Calculated properties

Zr2Ti2CN3 (space group R3m), neutral N vacancy (site 2 of 3), 32-atom cell, from the pure elements
functional: SevenNet-l3i5 (machine-learned potential)
formation energy: 3.21 eV